Calculated properties

HSE06 predicts that Si on C's site next to Ti on Si's site in 4H-SiC in P63mc (4H polytype, charge +1, spin 1/2, on the quasi-cubic site of C and the quasi-cubic site of Si, about C3v symmetry, nucleus: Si with 3 Si at 2.19 to 2.20 Å and 1 Ti at 2.49 Å, part of the defect and with the most spin) (remark: the isotropic part lacks core polarization) has a ²⁹Si isotropic hyperfine coupling constant of -124 MHz and an anisotropic ²⁹Si hyperfine constant b (A∥ = a + 2b) of -52.2 MHz. r2SCAN on HSE06 geometries predicts that Te<sub>Si</sub>-C<sub>Si</sub> in diamond cubic Si (charge +1, spin 1/2, about C3v symmetry, nucleus: Si with 4 Si at 2.36 Å, 9.24 Å from the atom with the most spin, mean of 3 alike) (remark: sensitive to the k-mesh; the isotropic part lacks core polarization) has a ²⁹Si isotropic hyperfine coupling constant of -5.14 MHz and an anisotropic ²⁹Si hyperfine constant b (A∥ = a + 2b) of -0.29 MHz.